[HSE06 hybrid DFT] Ge, single vacancy complexed with C on a lattice site (Va_{Ge}–C_{Ge}), at the measured lattice, charge -3, spin 1/2, about Cs symmetry, nucleus: Ge with 4 Ge at 2.45 to 2.46 Å, 5.8 Å from the atom with the most spin, mean of 2 alike (remark: the isotropic part lacks core polarization): isotropic component of the germanium-73 hyperfine tensor = -2.11 MHz, uniaxial part (A∥ − A_iso)/2 of the Ge-73 hyperfine tensor = -1.00 MHz
[DD-PBE0 on HSE06 geometries] rutile GeO2 (space group P42/mnm, no. 136), vacant O site complexed with Ge-site Ga (Va_{O}–Ga_{Ge}), charge 0, spin 1/2, about Cs symmetry, nucleus: Ge with 5 O at 1.79 to 1.85 Å, 3.63 Å from the atom with the most spin (remark: this charge is never the stable one; the isotropic part lacks core polarization): isotropic component of the germanium-73 hyperfine tensor = -18.6 MHz, uniaxial part (A∥ − A_iso)/2 of the Ge-73 hyperfine tensor = -1.19 MHz